Simulation summary

| formula | symmetry | functional | calculated density [g cm⁻³] | ΔE vs. competing phases [meV per atom] | cohesive energy per atom [eV per atom] |
|---|---|---|---|---|---|
| Mg4Te3Se | Pmn21 | r2SCAN+rVV10 | 3.69 | 11 | 3.31 |
| monoclinic Ca₅CdO₆ | C2/m, No. 12 | DFT-r2SCAN | 4.15 | 0 | 5.28 |